Within PBE0-D3(BJ)/SMD//B3LYP-D4, the aqueous cleavage of the Si-N bond of Si(NHSiH3)(NH2)2-NHSiH3 (a cluster model of silicon nitride) by water (helped by NH3) (3 further explicit waters, etchant at 1 mol/L, associative path) (remark: this method missed its lab check) is found to have a Gibbs energy of the product complex relative to the separated reactants (25 °C) of -23.5 kJ/mol.
Within harmonic transition-state theory on RPBE//rev-vdW-DF2, the reaction Ti(N(CH3)2)Cl2* → Ti(N(CH3)2)Cl* + Cl* on Si/Ti-terminated C54-TiSi2(131) (axes a < b < c) is found to have a log10 of the forward rate constant in s⁻¹ (200 °C) of 4.7, a log10 of the forward rate constant in s⁻¹ (300 °C) of 6.2, a log10 of the forward rate constant in s⁻¹ (400 °C) of 7.2 and a log10 of the backward rate constant in s⁻¹ (300 °C, per site at unit coverages) of 4.9.